Simulation summary

formula, symmetry, functional, result, lab value
Mn3O4, I41/amd, r²SCAN+U+rVV10, K0 148 GPa, "bulk modulus 137 GPa (hausmannite, powder, isothermal, K' assumed 4, diamond anvil cell XRD)"
Sr3Ga2O6, "R3, #146", HSEsol, mean atomic volume 16 Å³/atom, -
Sc23Al40SbO96, "C222, #21", DFT-r2SCAN, total magnetic moment per atom 0.0 μB/atom, -
Pd8Ag, "I4/mmm, #139", DFT-r2SCAN, E_f 0.0 eV/atom, -